Task: estimate the LDA result for the (100) surface of PuOs2Si2 (I4/mmm) (4.1 Å film) (remark: doubtful: the result may have an error that comes from the set-up or the analysis).
Answer: largest single-site spin moment (m_max) 4.461 μB

Q: What does PET-MAD-S 1.6 (machine-learned potential) give for a neutral Sn vacancy (5-fold site) in La2Ir4AlSn3 (P-4m2) (30-atom cell, from the pure elements)?
A: The defect formation enthalpy ΔH_f is 2.5 eV.

Task: estimate the r2SCAN+D3(BJ) result for a neutral Pt vacancy (site 4 of 4) in HfPt4Se9Te (P3m1) (45-atom cell).
Answer: average outward relaxation of the first-neighbor shell around the defect 0.049 Å and largest host-atom relaxation distance 0.321 Å

Task: estimate the rVV10 result for a 2D sheet of tetragonal antiperovskite ClHLi2O (2-layer) (remark: doubtful).
Answer: EA 8.3 eV

Task: estimate the rev-vdW-DF2 result for AlLa2Si (Pmc21, No. 26) (remark: doubtful: it includes the strain energy of another functional's geometry).
Answer: E_form -0.6 eV per atom

Task: estimate the r2SCAN result for substitutional Zr on the Ti site (7-fold site) in NiPdSi4Ti2 (Pm, No. 6) (1/8 substitution).
Answer: electronic DOS in a window of about ±0.4 eV centered on the Fermi energy 0.388 states/eV per atom

Q: What does MACE-MPA-0 (machine-learned potential) give for the (110) surface plane of CoFe3MnNi (P4mm, No. 99) (5.2 Å slab)?
A: The surface formation energy is 2.4 J/m2.

Task: estimate the HSE06 result for the (110) surface of Zr3RuO (Cmcm) (12.6 Å film) (remark: doubtful: it includes the strain energy of another functional's geometry).
Answer: surface formation energy 2.0 J/m2

Q: What does r2SCAN give for substitutional Ag on the Au site in AuLa2Ni4Sb3 (P-4m2, No. 115) (1/4 substitution)?
A: The electronic DOS in a window of about ±0.4 eV centered on the Fermi energy is 0.543 states/eV per atom.

Q: What does r2SCAN give for Al4BaO7 (Pmn21, No. 31)?
A: The E_form is -3.3 eV per atom.

Q: What does r2SCAN+rVV10 give for W2CoRuCu3Ni (C2/m)?
A: The magnetic moment per atom is 0.3 μB per atom.

Q: What does PBEsol+DMFT give for substitutional Cu on the Ir site in AlCoIrTi (F-43m, No. 216) (1/8 substitution)?
A: The highest long-lived on-site d-electron moment in the paramagnetic (PM) phase is 0.813 μB and the highest instantaneous on-site magnetic moment of the d electrons is 1.558 μB.

Task: estimate the SG4 result for a neutral vacant S site in Ga2S2Se (I41md, No. 109) (relative to the pure elements, supercell of 40 atoms) (remark: doubtful: it includes the strain energy of another functional's geometry).
Answer: defect formation enthalpy ΔH_f 2.3 eV

Task: estimate the HSE06 result for In substituting for Cd (next to 4 Te) in Mg2Cd2SeTe3 (R3m) (1 in 8) (remark: doubtful: the k-mesh, or the interpolation on it, may be too coarse).
Answer: computed largest spacing between adjacent energy levels near the Fermi level 1.522 eV

Q: What does PBEsol give for a neutral vacant Fr site in AgF6Fr2K (Fm-3m, No. 225) (cell size N_atoms = 30) (remark: doubtful: the average over energy may be far from the value at the Fermi level itself, and can even change the other way)?
A: The electronic DOS in a window of about ±0.4 eV centered on the Fermi energy is 0.552 states/eV per atom.

Task: estimate the r2SCAN result for Mo3N4Ti (P3m1, No. 156).
Answer: E_form -0.8 eV per atom

Task: estimate the MS2 result for substitutional Au on the Pd site (site 3 of 4) in Nb2Pd9Pt (P4/mmm, No. 123) (1/18 substitution) (remark: doubtful: it includes the strain energy of another functional's geometry).
Answer: ΔE_sub 0.7 eV

Task: estimate the r2SCAN+SOC result for B substituting for Si (site 1 of 4) in WMoSi4C6 (P3m1) (1 in 16).
Answer: electronic DOS in a window of about ±0.4 eV centered on the Fermi energy 0.281 states/eV per atom

Q: What does HSE06 give for As2BiLa4Te (P2/m, No. 10)?
A: The computed band gap is 0.0 eV.

Task: estimate the rev-vdW-DF2 result for N8Sc7Y (Pmmm, No. 47).
Answer: computed E_gap (HOMO-LUMO) 0.000 eV

In experiments on undoped HgSe (F-43m), the band gap is 0.0 eV (zero-gap material).
Q: What does HSE06+D3(BJ) give for Bi substituting for Se in cinnabar-type HgSe (P3221) (1 in 12)?
A: The computed largest spacing between adjacent energy levels near the Fermi level is 0.480 eV, the computed E_gap (HOMO-LUMO) is 0.480 eV, the total spin moment m_s of the cell is 0.997 μB and the largest single-site spin moment (m_max) is 0.318 μB.

Q: What does r2SCAN give for neutral Nb on the Mo site in C4Mo3NbTi4 (R3m, No. 160) (cell size N_atoms = 24)?
A: The electronic DOS in a window of about ±0.4 eV centered on the Fermi energy is 0.736 states/eV per atom.

Task: estimate the PBEsol result for barium pyrovanadate (C2/m, No. 12) (remark: doubtful).
Answer: CBM effective mass 2.29 m0

Task: estimate the r2SCAN result for substitutional Y on the Ta site in ditantalum nitride (P-31m, No. 162) (1/18 substitution).
Answer: electronic DOS in a window of about ±0.4 eV centered on the Fermi energy 0.285 states/eV per atom

Task: estimate the r2SCAN result for substitutional P on the Se site in AsCu3Se4 (P-43m, No. 215) (1/16 substitution).
Answer: cell length a 5.534 Å, mean dopant–neighbour distance over the 4 closest atoms 2.247 Å and ΔV_atom/V_atom -1.260 %

Q: What does PBEsol give for a neutral vacant Y site (13-fold site) in a sheet of Br2OY2 (cell size N_atoms = 20) (remark: doubtful)?
A: The work function Φ is 4.3 eV.

Q: What does HSE06 give for the (11-20) surface of SrPtTeO6 (P312) (10.5 Å film)?
A: The EA is 4.6 eV.

Q: What does HSE06 give for substitutional Cs on the Ba site in Ba4O3 (P-43m, No. 215) (1/16 substitution) (remark: doubtful: a hybrid seldom loses a moment, so this one has probably kept a false state from its start)?
A: The computed largest spacing between adjacent energy levels near the Fermi level is 1.673 eV, the computed E_gap (HOMO-LUMO) is 0.000 eV, the total spin moment m_s of the cell is 0.000 μB and the largest single-site spin moment (m_max) is 0.000 μB.

Task: estimate the PBEsol result for a neutral Zn vacancy (6-fold site) in Sr3Zn8Ga3 (P-1) (28-atom cell, from the pure elements).
Answer: defect formation enthalpy ΔH_f 0.8 eV

Q: What does r2SCAN give for the (100) surface plane of In8Sn3 (C2/m, No. 12) (15.3 Å slab) (remark: doubtful: the cells may differ in a second way, such as a distortion that only some of them made, so their differences needn't come from the stated change)?
A: The work function Φ is 3.9 eV.

Task: estimate the HSE06 result for a neutral vacant Sb site in ordered LaAs0.5Sb0.5 (P63/mmc, No. 194) (relative to the pure elements, supercell of 32 atoms) (remark: doubtful: it includes the strain energy of another functional's geometry).
Answer: defect formation enthalpy ΔH_f 3.1 eV

Q: What does PBEsol give for substitutional Hg on the Ag site in ordered Ag2S0.5Se0.5 (P4mm, No. 99) (1/16 substitution) (remark: doubtful: the moment doesn't fit the electron count, so bands are partly filled on this k-mesh)?
A: The total spin moment m_s of the cell is 0.599 μB and the largest single-site spin moment (m_max) is 0.093 μB.